According to HISS, Nb substituting for Si in Heusler MnCo2Si [Fm-3m] (1 in 8) has a density of states within about 0.4 eV of the Fermi level of 0.412 states/eV per atom, a spin polarisation near the Fermi level of -28.98 %, a net spin moment of the cell of 42.73 μB and a largest spin moment on one atom of 3.715 μB.

At the r²SCAN+SOC level, a neutral N vacancy defect (next to 2 Hf and 4 Zr) in Zr3HfN2 [P-3m1] (36-atom cell) shows a density of states within about 0.4 eV of the Fermi level of 0.662 states/eV per atom.

At the BEEF-vdW level, nickel nitride [P6_322] shows a density of states within about 0.4 eV of the Fermi level of 0.710 states/eV per atom.

At the r2SCAN level, a substitutional Zr impurity in hexagonal close-packed ruthenium (1 in 36) shows a density of states within about 0.4 eV of the Fermi level of 0.809 states/eV per atom.

According to r²SCAN-L, a Nb substitutional on Rh in L10 RhV (1 in 16) has a density of states within about 0.4 eV of the Fermi level of 1.024 states/eV per atom.

According to r2SCAN, Co2MgP2 [Fmmm] has a density of states within about 0.4 eV of the Fermi level of 0.523 states/eV per atom, a shear modulus (Hill average) of 82.58 GPa, a Young's modulus (Hill average) of 212.7 GPa, a Poisson's ratio (Hill average) of 0.287, a longitudinal speed of sound in a polycrystal of 7.152 km/s and a transverse speed of sound in a polycrystal of 3.906 km/s.

At the WC level, NbSi2 [P3112] shows a density of states within about 0.4 eV of the Fermi level of 0.321 states/eV per atom.

According to r2SCAN, Ti3Pt [Pm-3n] has a density of states within about 0.4 eV of the Fermi level of 1.165 states/eV per atom.

At the PBEsol level, a neutral Pt vacancy defect (site 1 of 5) in Ag7Pt5 [Pm] (36-atom cell) shows a density of states within about 0.4 eV of the Fermi level of 0.501 states/eV per atom.

At the r²SCAN-L level, a neutral Ta vacancy in Ta2BP [P63/mmc] (32-atom cell) shows a density of states within about 0.4 eV of the Fermi level of 0.331 states/eV per atom.

At the HSE12 level, a neutral As vacancy defect (site 1 of 8) in Al3InB4As8 [Cm] (48-atom cell) shows a density of states within about 0.4 eV of the Fermi level of 0.047 states/eV per atom.

At the r2SCAN level, a Ba substitutional on Zr (8-fold site) in Mn5Si3-type Zr5Si3 [P6_3/mcm] (1 in 20) shows a density of states within about 0.4 eV of the Fermi level of 0.561 states/eV per atom.